{"compound": "La2 N1 Te1", "space_group": "P4/nmm", "method": "r2SCAN+rVV10", "N(EF) with SOC [per eV per atom]": 0.45}
{"compound": "Mn3I7Br", "space_group": "P3m1", "method": "r2SCAN+U+rVV10", "N(EF) with SOC [per eV per atom]": 0.84}
{"compound": "Br4 I3 Na8", "space_group": "C2/m", "method": "r2SCAN+rVV10", "N(EF) with SOC [per eV per atom]": 0.07}
{"compound": "B1 Ca1 Ir1 N1", "space_group": "P4/nmm", "method": "r²SCAN", "N(EF) with SOC [per eV per atom]": 0.38, "E_coh with spin-orbit coupling [eV/atom]": 5.83}
{"compound": "Ag8 Ge1 Te6", "space_group": "P1", "method": "r2SCAN+rVV10", "N(EF) with SOC [per eV per atom]": 0.005}
{"compound": "TiPtAuZn", "space_group": "F-43m", "method": "r²SCAN", "N(EF) with SOC [per eV per atom]": 0.65}
{"compound": "As1 Sn1", "space_group": "I4mm", "method": "r2SCAN+rVV10", "N(EF) with SOC [per eV per atom]": 0.26}
{"compound": "Tl3MnPu2Se6", "space_group": "C2/m", "method": "r2SCAN+rVV10", "N(EF) with SOC [per eV per atom]": 0.42}
{"compound": "RhIrTe4", "space_group": "P2/m", "method": "r2SCAN+rVV10", "N(EF) with SOC [per eV per atom]": 0.54}
{"compound": "Br5 I2 Mn1", "space_group": "I4", "method": "r2SCAN+rVV10", "N(EF) with SOC [per eV per atom]": 0.20}
{"compound": "Al5 Fe6 W1", "space_group": "Cmmm", "method": "r²SCAN", "N(EF) with SOC [per eV per atom]": 0.52, "E_coh with spin-orbit coupling [eV/atom]": 4.58}
{"compound": "Ba2 Sn1 Zn5", "space_group": "Cmcm", "method": "r²SCAN", "N(EF) with SOC [per eV per atom]": 0.59}
{"compound": "Mo1 Ta1", "space_group": "Cmmm", "method": "r²SCAN", "N(EF) with SOC [per eV per atom]": 0.72}
{"compound": "IrV5Te12", "space_group": "Cm", "method": "r2SCAN+rVV10", "N(EF) with SOC [per eV per atom]": 0.37}
{"compound": "Ge2 Ni9 Sn1", "space_group": "P4/mmm", "method": "r²SCAN", "N(EF) with SOC [per eV per atom]": 0.46}
{"compound": "Bi1 Mg3 Pd12", "space_group": "P4/mmm", "method": "r²SCAN", "N(EF) with SOC [per eV per atom]": 0.73}